Calculations on the point defect Ag$_{Zn}$ in Zn$_2$SiO$_4$-II (1 in 8) with PBE+D3 yield a total spin moment m$_s$ of the cell of 1 μB and a maximum atom-resolved spin moment of 0.383 μB.
With AM05, we obtain for the point defect Mn$_{Mo}$ in W$_2$MoSi$_6$ in No. 21 (1 in 4) a total spin moment m$_s$ of the cell of 0.999 μB and a maximum atom-resolved spin moment of 1.069 μB.
With PBE, we obtain for the neutral point defect Va$_{Cl}$ (site 1 of 2) in ordered NaCl$_{0.75}$Br$_{0.25}$ in No. 71 (under -0.75% of biaxial strain in the (100) plane, 32-atom cell) (remark: doubtful) a total spin moment m$_s$ of the cell of 1.002 μB.
With LDA, we obtain for the point defect C$_{As}$ (site 1 of 2) in Ga$_6$P$_3$As$_2$Sb in No. 156 (1 in 6) (remark: doubtful) a total spin moment m$_s$ of the cell of 0.000 μB and a maximum atom-resolved spin moment of 0.000 μB.
With r²SCAN+D3(BJ), we obtain for the point defect Sb$_{Se}$ (next to 3 Ga) in In$_3$GaTe$_2$Se$_2$ in No. 156 (1 in 8) (remark: doubtful: the moment doesn't fit the electron count, so bands are partly filled on this k-mesh) a total spin moment m$_s$ of the cell of 0.556 μB and a maximum atom-resolved spin moment of 0.063 μB.
With PBE, we obtain for F substituting for O (site 1 of 4) in ScAlTa2O8 in Imm2 (1 in 24) (remark: doubtful) a total spin moment m$_s$ of the cell of 0.252 μB and a maximum atom-resolved spin moment of 0.054 μB.
Calculations on the point defect Ga$_{Ge}$ in ordered Ge$_{0.5}$Si$_{0.5}$C in No. 115 (1 in 8) with LDA (remark: doubtful) yield a total spin moment m$_s$ of the cell of 0.139 μB and a maximum atom-resolved spin moment of 0.014 μB.
Calculations on the point defect Cl$_{O}$ (site 1 of 5) in Y$_2$GeSiO$_7$ in No. 8 (1 in 21) with PBE yield a total spin moment m$_s$ of the cell of 1 μB and a maximum atom-resolved spin moment of 0.128 μB.
Calculations on the neutral point defect F$_{i}$ in Ge$_3$N$_4$ in No. 220 (28-atom cell) with WC yield a total spin moment m$_s$ of the cell of 0.998 μB and a maximum atom-resolved spin moment of 0.049 μB.
Calculations on N substituting for O in SiO2 in I41/amd (25% N) with PBE yield a total spin moment m$_s$ of the cell of 1 μB.
Calculations on the neutral point defect Va$_{Se}$ (6-fold site) in Ni$_6$MnSe$_8$ in No. 225 (30-atom cell) with PBE (remark: doubtful) yield a total spin moment m$_s$ of the cell of 4.799 μB.
Calculations on a neutral B vacancy (4-fold site) in α-BiB3O6 in C2 (30-atom cell) with mBJ yield a total spin moment m$_s$ of the cell of 3 μB and a maximum atom-resolved spin moment of 0.779 μB.